Calculated properties

formula, method, remark, grain boundary energy [J/m²], excess volume per area [Å]
"bcc tungsten (22-1)/(001) grain boundary (Σ3, asymmetric tilt about [1-10])", DFT-r2SCAN, this method missed its lab check, 1.792, 0.19